DFT results

Formula  Symmetry  System  Theory  Remark  Work function [eV]
Ti6CN2  P42/mnm  (001) surface, 18.2 Å film  DFT (PBEsol)  -  3.11
Zr₂VS₄Te₂  Cm  two-dimensional structure, 2 monolayers  r2SCAN meta-GGA  doubtful  5.70
NbCoGe  P6₃mc  (112̄0) facet, d_slab = 6.0 Å  r2SCAN meta-GGA  -  4.54
La₅Ag₃  P4/mmm  (110) facet, d_slab = 8.0 Å  vdW-DF2  -  2.38
Ru₃CoNiAl₅  P4mm  (110) facet, d_slab = 6.3 Å  DFT (PBEsol)  -  4.86
TaNiGa  I4mm  (110) facet, d_slab = 12.1 Å  DFT-LDA  -  4.61
YPd₂Ge₂  I4/mmm  (100) facet, d_slab = 8.4 Å  r²SCAN+SOC  -  4.33
Sr₂CuGe₂O₇  P4̄2₁m  (100) facet, d_slab = 12.4 Å  SOGGA  doubtful: the run may have ended in a false, metastable or unconverged electronic or spin state  4.33
tetragonal YC2  I4/mmm  (001) surface, 6.1 Å film  DFT-LDA  -  4.66
WCr  P4/nmm  (001) surface, 18.0 Å film  HSE12s  -  4.32
TaAs2  I4/mmm  (110) surface, 9.6 Å film  MS1  -  4.18
LaRuIn₄  -  thin film exposing the (001) face, thickness t ≈ 15 Å (ordered-cell indices)  r2SCAN meta-GGA  -  3.37
CoPt₅  P6̄2m  (101̄0) facet, d_slab = 4.1 Å  DFT (PBEsol)  -  5.32
Ti3Pd3Ge2Si  P-62m  (10-10) surface, 22.6 Å film  r2SCAN meta-GGA  -  3.70
HfTi₂Ga₂  P4/mbm  (100) facet, d_slab = 10.8 Å  HSE06 hybrid DFT  -  4.04
ScPd₂Ga  P6₃/mmc  (101̄0) facet, d_slab = 11.1 Å  r²SCAN+SOC  -  3.73
ScZr₄Cu  P4/mmm  (110) facet, d_slab = 8.9 Å  DFT (PBEsol)  -  3.70
Pd₂AsSe  P2₁/c  (001) facet, d_slab = 5.7 Å  AM05  -  4.85
CaPtPdGa2  P4/nmm  (100) surface, 8.2 Å film  DFT (PBEsol)  -  3.82
MgY₂Cu₂  P4/mbm  (100) facet, d_slab = 7.6 Å  DFT (PBEsol)  -  3.34
WReSe2S2  -  sheet  optB88-vdW  doubtful  4.38
Ca₈Mg₂Rh  -  thin film exposing the (001) face, thickness t ≈ 13 Å (ordered-cell indices)  HSE06 hybrid DFT  -  2.91
UCoGe  Pnma  (010) surface, 6.5 Å film  rVV10  -  3.88
PtPdZn₄  C2/m  (100) facet, d_slab = 16.2 Å  r2SCAN meta-GGA  -  3.92
MnFe2Ni3  P4/mmm  (101) surface, 4.8 Å film  r2SCAN meta-GGA  -  4.30
MgSc2Pd4Sn  R-3m  (11-20) surface, 9.1 Å film  vdW-DF2  -  4.19
Pd₂Cu  I4/mmm  (110) facet, d_slab = 9.6 Å  DFT (PBEsol)  -  5.15
AgAuCuSn  -  thin film exposing the (010) face, around 9 Å in thickness, indices relative to the ordered structure's axes, outermost Ag exchanged for Ni  DFT (PBEsol)  -  4.68
ScFe₄As₂  P4₂/mnm  (100) facet, d_slab = 10.4 Å  DFT (PBEsol)  -  4.58
Y₂ZrSb₃  I4/mmm  (110) facet, d_slab = 12.0 Å  DFT (PBEsol)  -  3.89
LaAuGaAl₂  -  thin film exposing the (100) face, ~9 Å thick ({100} of the parent tetragonal lattice)  WC  -  3.80
MnNiSn  P6₃/mmc  (112̄0) facet, d_slab = 6.5 Å  r2SCAN meta-GGA  -  4.57